Formula  Symmetry  System  Theory  Remark  Result
La₂Pt₃Sn₄Zn  #115  +3% biaxial strain parallel to (001)  DFT-r2SCAN  doubtful  strain energy Es 11.44 meV per atom
MnS2  P63mc  -3.6% biaxial strain in the (0001) plane, other dimensions held  rev-vdW-DF2  doubtful  strain energy Es 16.52 meV per atom
Hf₄S₅Se₅Ti  #156  -1% biaxial strain parallel to (0001)  PET-MAD-S 1.6+D3(BJ) (machine-learned potential)  -  strain energy Es 2.091 meV per atom; average in-plane stress (tensile positive) -1.504 GPa
Pb₃Si₂Sn₅  #44  -4.5% biaxial strain parallel to (010)  SCAN  doubtful  strain energy Es 33.11 meV per atom
As₄GaIn₃  #139  +0.8% biaxial strain parallel to (001)  PET-OMat-S (machine-learned potential)  -  strain energy Es 1.118 meV per atom; average in-plane stress (tensile positive) 0.968 GPa
SrO2  C2/c  +0.75% shear strain between [010] and [001]  vdW-DF-cx  -  strain energy Es 0.075 meV per atom; stress in shear 0.243 GPa
Ba3SrGe2O8  Amm2  +3% shear strain between [100] and [010]  DFT-r2SCAN  -  strain energy Es 2.298 meV per atom; stress in shear 1.701 GPa
HfS₆Sn₂  -  2D form, strained +4.8% along both in-plane axes  DFT-r2SCAN  -  strain energy Es 47.67 meV per atom; mean in-plane 2D stress (positive = tensile) 3.739 N/m
Te₄Zr₅  #87  +3% strain along [100], no Poisson relaxation  CHGNet 0.3.0 (machine-learned potential)  -  strain energy Es 4.804 meV per atom; uniaxial stress (tension positive) 1.942 GPa
SeTe₂  #186  under uniaxial strain of -1.5% in the [0001] direction  rev-vdW-DF2  -  strain energy Es 0.699 meV per atom; uniaxial stress (tension positive) -0.468 GPa
D022 Pd₃Ta  #139  -0.5% biaxial strain parallel to (110)  EAM (force field)  -  strain energy Es 0.808 meV per atom; average in-plane stress (tensile positive) -1.666 GPa
F₃In  #167  -2% biaxial strain parallel to (0001)  DFT-PBEsol  doubtful: the pseudopotential, basis or grid may have caused an error  strain energy Es 1.350 meV per atom; average in-plane stress (tensile positive) -0.333 GPa
SrCu2Se4  I41/a  +3.6% biaxial strain in the (001) plane, other dimensions held  optPBE-vdW  -  strain energy Es 15.52 meV per atom; average in-plane stress (tensile positive) 2.518 GPa
BaSr2Ti3O9  P4/mmm  +0.5% biaxial strain in the (100) plane  PET-OMAD-S (machine-learned potential)  -  strain energy Es 0.641 meV per atom; average in-plane stress (tensile positive) 1.699 GPa
CdSeTe₂Zn₂  #156  under uniaxial strain of -0.75% in the [112̄0] direction  MACE-MPA-0 (machine-learned potential)  -  strain energy Es 0.246 meV per atom; uniaxial stress (tension positive) -0.351 GPa
GeHfO₈Si₂  #143  -1.6% biaxial strain parallel to (0001)  PET-OMAD-S (machine-learned potential)  -  strain energy Es 1.263 meV per atom; average in-plane stress (tensile positive) -0.694 GPa